Calculated properties

amorphous SiO2 on amorphous InGaZnO4, Zn atom (bonded to 3 O at 1.90 to 2.07 Å and 1 N at 2.00 Å; bonded to the added N; 1.1 Å into the amorphous InGaZnO4 from the interface) at an O vacancy with added N (charge -1; at the interface) in a stack / PBEsol ΔSCF on HSE06 geometries (remark: atoms' shifts narrowly missed their lab check; one small model of the interface; includes a wider rearrangement of the stack) / Zn 2p chemical shift relative to the same atom in the absence of the defect -0.31 eV / initial-state term of ΔE_B(Zn 2p) relative to the same atom in the defect-free model -0.04 eV / ΔE_B^final(Zn 2p), screening term only, vs. the same atom without the defect -0.27 eV
hydrogen interstitial (H_i) in amorphous InGaZnO4, 168-atom model no. 5 / HISS (remark: a learned potential made the glass; the activation energy is too high, to judge by measurements) / long-range diffusion barrier relative to the most stable site, q = +1 1.21 eV
Al1 Co1 (Pm-3m), free-standing 0.41 nm thick (111) film, thickness 5 atomic layers, two Al-terminated surfaces, T = 300 K, I ∥ [10-1] / r2SCAN on rescaled PBEsol geometries (remark: not checked against measurements) / bulk-normalized conductivity (CRTA, same τ as bulk) 1.24
sapphire (Al2O3), Si_Al-Ge_Al associate, lowest-energy configuration for each charge state / HSE (remark: not checked against measurements) / trap level E_t − E_v (0/-2) 6.68 eV / pressure coefficient of the (0/-2) charge transition level with respect to the valence band edge 48 meV/GPa / pressure coefficient of E_C − ε(0/-2) 3 meV/GPa
O1 Zn1 (P6_3mc), wurtzite, uniaxial compression along [10-10], all other stress components relaxed / RPBE (remark: not checked against measurements) / compressive σ_ideal (Cauchy stress, first peak) 12.1 GPa / compressive ε_eng at σ_peak 16 %
m-HfO2, In_Hf-F_O associate, charge -1, spin 1/2, on the O site with 3 Hf at a mean 2.08 Å, about C1 symmetry, nucleus: In with 6 O at 2.16 to 2.41 Å and 1 F at 2.28 Å, part of the defect and with the most spin / HSE (remark: this charge is never the stable one) / Voronoi spin population of the atom 0.414 electrons / spin-up minus spin-down s occupation in the atom's PAW sphere 0.426 electrons / spin-up minus spin-down p occupation in the atom's PAW sphere 0.021 electrons / integrated d spin density inside the atomic PAW sphere 0.002 electrons
SiH3 adsorbed on Co/Si-terminated CoSi(100) precovered with 13.7 Si per nm², 1.17 nm² cell / rev-vdW-DF2 (remark: this method missed its lab check on clean surfaces) / formation energy w.r.t. SiH4(g) + H2(g) -0.78 eV / coverage-induced change in adsorption energy from the clean surface (positive if weaker) 0.43 eV
β-Si3N4(0001) with 6.0 NH2 and 6.0 NH per nm², reaction N-H* + Mg(EtCp)2 → N-Mg(EtCp)* + EtCpH (first ligand exchange), 1.50 nm² cell / transition-state theory on HSE06-D3(BJ)//r2SCAN+rVV10 (remark: r2SCAN+rVV10 missed its lab check on barriers) / decadic logarithm of the unimolecular rate constant (s⁻¹) for reaction of the adsorbed complex at 100 °C -4.4 / decadic logarithm of the unimolecular rate constant (s⁻¹) for reaction of the adsorbed complex at 200 °C -0.8 / decadic logarithm of the unimolecular rate constant (s⁻¹) for reaction of the adsorbed complex at 300 °C 1.5 / decadic logarithm of the unimolecular rate constant (s⁻¹) for reaction of the adsorbed complex at 400 °C 3.1